the Nb8Au (101) surface (I4/mmm) (thickness t = 12.7 Å) was studied in DFT-PBEsol, where its surface energy equals 2.6 J/m^2.

AlGa (R-3m) (biaxially strained by -1.5% in the (0001) plane ({111} in cubic notation)) was studied in DFT-HSE06 (remark: doubtful), where its density of states within about 0.4 eV of the Fermi energy equals 0.330 states/eV per atom.

the H2MnOCl2 (100) surface (Pnma) (thickness t = 8.9 Å) was studied in DFT-HSE06, where its film thickness (nucleus to nucleus) equals 8.774 Å and its shortest nearest-neighbor distance equals 0.957 Å.

Within MACE-MPA-0+D3(BJ) (machine-learned potential), a neutral V_Mg center (site 2 of 2) in Mg3Cd4ZnO8 (Pmm2) (32-atom supercell, referenced to the pure elements) is found to have an E_form of 6.7 eV.